Calculated properties

Calculations on ZrSiO4 in P4/nbm with PBEsol yield a formation energy from the elements of -3.2 eV/atom. In experiments on ZrSiO4 (zircon, I41/amd), the formation enthalpy is -2033.4 kJ/mol (298 K).
With PET-OMat-S (machine-learned potential), we obtain for Zr2FeCu3 in R-3m a formation energy from the elements of -0.1 eV/atom.
Calculations on BaCaGa4 in Pmmm with PBE yield a formation energy from the elements of -0.5 eV/atom.
With LAK, we obtain for Cd2Sn2S2TeSe in Pmm2 (remark: doubtful: it includes the strain energy of another functional's geometry) a formation energy from the elements of -0.4 eV/atom.
With MACE-MPA-0 (machine-learned potential), we obtain for monoclinic Ga₂AlSb₃ in Cm, No. 8 a formation energy from the elements of -0.2 eV/atom.
Calculations on tetragonal Fe₂Co₂PtNi₃ in P4mm, No. 99 with MACE-MPA-0 (machine-learned potential) yield a formation energy from the elements of -0.1 eV/atom.
Calculations on monoclinic Ba₃Cd₂As₄ in C2/m, No. 12 with PET-OMat-S (machine-learned potential) yield a formation energy from the elements of -0.8 eV/atom.
With r2SCAN, we obtain for orthorhombic MnWC₂ in Amm2, No. 38 (remark: doubtful: it includes the strain energy of another functional's geometry) a formation energy from the elements of 0.7 eV/atom.
With PBE, we obtain for tetragonal Mg₄CI₄ in I4/mmm, No. 139 (remark: doubtful: it includes the strain energy of another functional's geometry) a formation energy from the elements of -0.3 eV/atom.
With PBEsol, we obtain for monoclinic Na₂CuGe₂O₆ in P2₁/c, No. 14 (remark: doubtful: it includes the strain energy of another functional's geometry) a formation energy from the elements of -1.5 eV/atom.
Calculations on CuCr2O4 in Fd-3m with PBEsol yield a formation energy from the elements of -1.7 eV/atom. As measured, CuCr2O4 (I41/amd) has a formation enthalpy of -1293 kJ/mol (298 K).
With PBEsol, we obtain for B5P2As2Sb in Imm2 a formation energy from the elements of 0.0 eV/atom.